Simulation summary

With r2SCAN50, we obtain for Ag2ZnSnS4 (silver zinc tin sulfide) (Fmm2) a calculated band gap of 3.88 eV. With hybrid DFT (HSE06), we obtain for Na2ScBiSe2S2 (P2/m) (+1% biaxial strain in the (001) plane) a calculated band gap of 2.38 eV. With DFT (LDA), we obtain for PbSeS (P2/m) a calculated band gap of 0.21 eV. Calculations on Y2Ni4In3 (P-3m1) with HSE12 yield a calculated band gap of 0.00 eV. With AM05, we obtain for CaIrO3-type alumina a calculated band gap of 4.59 eV. Measurements on Al2O3 (phase not stated) find a band gap of 8.8 eV. With SCAN, we obtain for antifluorite rubidium oxide (at 0.5 GPa) a calculated band gap of 1.84 eV. With optB88-vdW, we obtain for Ti2Pd3NiGe3 (Amm2) (+1.5% biaxial strain in the (001) plane) a calculated band gap of 0.00 eV. With DFT (r2SCAN), we obtain for RuFe3Zn4 (P4/mmm) a calculated band gap of 0.00 eV. With r2SCAN+SOC, we obtain for Ta12RhAuSb2 (Pmm2) (-0.8% biaxial strain in the (001) plane) a calculated band gap of 0.00 eV. With DFT-PBEsol, we obtain for BaCa3S4 (Cmmm) (P2/m order) a calculated band gap of 1.97 eV. Calculations on V5CuC2 (Immm) (on the lattice of V5AuC2) with hybrid DFT (HSE06) yield a calculated band gap of 0.00 eV. Calculations on CuCo5 (Cmmm) (+2.25% biaxial strain in the (100) plane) with PBEsol+DMFT yield a calculated band gap of 0.00 eV.